First-principles data

- amorphous ternary oxide containing indium and gallium in a mole ratio of 1 to 1, O atom (bonded to 3 Ga; 2.78 Å from the defect) at an O vacancy (charge +2; the missing O was bonded to 3 Ga; nearest metals Ga at 2.2 Å, Ga at 2.2 Å, Ga at 2.8 Å, Ga at 2.9 Å and Ga at 3.5 Å): r2SCAN (remark: such values missed their lab check; a learned potential made the glass) ¹⁷O C_Q 5.39 MHz, η (EFG) 0.38
- amorphous ternary oxide containing gallium and zinc in a mole ratio of 1 to 1, O atom (bonded to 1 Ga and 2 Zn; 2.84 Å from the defect) at interstitial H (charge +1; as a hydroxyl; nearest metals Zn at 2.3 Å, Ga at 2.3 Å, Zn at 2.4 Å, Ga at 2.6 Å and Ga at 2.6 Å): HSE06 on r²SCAN geometries (remark: such values missed their lab check; a learned potential made the glass) ¹⁷O C_Q 4.53 MHz
- amorphous ternary oxide containing indium and zinc in a mole ratio of 2 to 1, O atom (bonded to 2 In and 2 Zn at 1.99 to 2.32 Å), defect-free, melt-quenched sample 8: r2SCAN (remark: such values missed their lab check; a learned potential made the glass) ¹⁷O C_Q 2.39 MHz, η (EFG) 0.16
- amorphous Ga-Zn oxide (Ga:Zn = 1:5), O atom (bonded to 1 Ga and 3 Zn; 2.81 Å from the defect) at an O vacancy (charge +2; the missing O was bonded to 4 Zn; nearest metals Zn at 1.9 Å, Zn at 2.0 Å, Zn at 2.3 Å, Zn at 2.4 Å and Ga at 2.9 Å): HSE06 on r²SCAN geometries (remark: such values missed their lab check; a learned potential made the glass) ¹⁷O C_Q -2.10 MHz
- a-In–Ga–Zn–O with cation ratio In:Ga:Zn = 4:1:1, O atom (bonded to 2 In and 1 Ga; 3.11 Å from the defect) at an O vacancy (charge +2; the missing O was bonded to 2 In, 1 Ga and 1 Zn; nearest metals Zn at 2.2 Å, Ga at 2.3 Å, In at 2.5 Å, In at 2.5 Å and Ga at 3.2 Å): r2SCAN (remark: such values missed their lab check; a learned potential made the glass; includes a lasting rearrangement of the glass) ¹⁷O C_Q 5.45 MHz, η (EFG) 0.33
- amorphous ternary oxide containing indium and zinc in a mole ratio of 1 to 2, O atom (bonded to 1 In and 3 Zn; 3.28 Å from the defect) at interstitial H (charge -1; as a hydroxyl; nearest metals Zn at 2.4 Å, Zn at 2.4 Å, Zn at 2.4 Å, Zn at 2.4 Å and In at 2.5 Å): HSE06 on r²SCAN geometries (remark: such values missed their lab check; a learned potential made the glass; it may ionize in a larger cell; metals trap two of the electrons, and in HSE06 such forms are almost never as stable as charge +1; the sign means little, as η is near 1) ¹⁷O C_Q 2.51 MHz
- a-In–Ga–Zn–O with cation ratio In:Ga:Zn = 3:2:1, O atom (bonded to 1 In, 1 Ga and 2 Zn; 2.51 Å from the defect) at interstitial H (charge -1; as H on metal; nearest metals Zn at 1.7 Å, In at 2.0 Å, Ga at 3.0 Å, In at 3.3 Å and Zn at 3.4 Å): HSE06 on r²SCAN geometries (remark: such values missed their lab check; a learned potential made the glass; usually not the lowest form at this charge; includes a lasting rearrangement of the glass) ¹⁷O C_Q -3.52 MHz
- a-In–Ga–Zn–O with cation ratio In:Ga:Zn = 1:3:6, O atom (bonded to 1 In and 2 Zn; 2.97 Å from the defect) at an O vacancy holding two H (charge +2; as one H on metal and a hydroxyl; the missing O was bonded to 2 Ga and 1 Zn; nearest metals Ga at 1.8 Å, Ga at 1.9 Å, Zn at 2.6 Å, Zn at 3.2 Å and Ga at 3.4 Å): r2SCAN (remark: such values missed their lab check; a learned potential made the glass) ¹⁷O C_Q 5.15 MHz, η (EFG) 0.50
- amorphous In-Ga-Zn oxide (In:Ga:Zn = 2:1:3), O atom (of a hydroxyl; neighbours Ga at 1.91 Å (which has 4 O), Zn at 2.23 Å (5 O), In at 2.30 Å (6 O); H at 1.012 Å; 1.01 Å from the defect) at interstitial H (charge +1; as a hydroxyl; nearest metals Ga at 2.2 Å, Zn at 2.4 Å, Zn at 2.6 Å, Ga at 2.9 Å and In at 2.9 Å): LAK on r²SCAN geometries (remark: such values missed their lab check; a learned potential made the glass) ¹⁷O C_Q 4.12 MHz, η (EFG) 0.87
- amorphous ternary oxide containing indium and gallium in a mole ratio of 1 to 2, O atom (bonded to 1 In and 2 Ga at 1.85 to 2.14 Å), defect-free, melt-quenched sample 3: r2SCAN (remark: such values missed their lab check; a learned potential made the glass) ¹⁷O C_Q 4.30 MHz, η (EFG) 0.80
- amorphous ternary oxide containing indium and zinc in a mole ratio of 1 to 1, O atom (bonded to 1 In and 2 Zn; 2.96 Å from the defect) at interstitial H (charge +1; as a hydroxyl; nearest metals Zn at 2.5 Å, Zn at 2.6 Å, Zn at 2.6 Å, In at 2.6 Å and In at 2.8 Å): LAK on r²SCAN geometries (remark: such values missed their lab check; a learned potential made the glass) ¹⁷O C_Q 3.94 MHz
- amorphous ternary oxide containing indium and gallium in a mole ratio of 2 to 1, O atom (bonded to 1 In and 2 Ga; 2.88 Å from the defect) at an O vacancy (charge 0; the missing O was bonded to 2 In and 2 Ga; nearest metals In at 1.7 Å, Ga at 1.7 Å, In at 2.1 Å, Ga at 2.9 Å and Ga at 3.6 Å): r2SCAN (remark: such values missed their lab check; a learned potential made the glass; includes a lasting rearrangement of the glass) ¹⁷O C_Q 4.97 MHz, η (EFG) 0.36